DFT results

Zr6FeTe2 (space group P-62m) / PBEsol / electronic density of states near the Fermi level (within about 0.4 eV): 0.855 states/eV per atom